## MnIn2SeS3 (P1), at T = 600 K
r²SCAN+rVV10 results
lattice thermal conductivity (a): 2.0 W/(m K)
lattice thermal conductivity (b): 2.1 W/(m K)
lattice thermal conductivity (c): 2.8 W/(m K)